Compound & Space group & System & Theory & Maximum first-shell bond length around selenium [Å] & Relative volume change [%] \\
\hline
TeSe$_5$ & C2, no. 5 & 3 GPa & GGA-PBE & 2.678 & -15.54 \\
SnTiO2Se & Pmm2 & at 20 GPa & GGA-PBEsol & 2.704 & -19.94 \\